| crystal | case | functional | remark | transition level above valence band of bixbyite In2O3 (+3/+1) [eV] |
|---|---|---|---|---|
| an O vacancy with added H near the interface of amorphous Al2O3 on bixbyite In2O3(001) | 4.7 Å into the bixbyite In2O3 from interface 1 | TASK | one site in one model; the passivant doesn't stay bonded at the defect; its depth differs with its charge; the same calculation in HSE06 missed its lab check | 1.29 |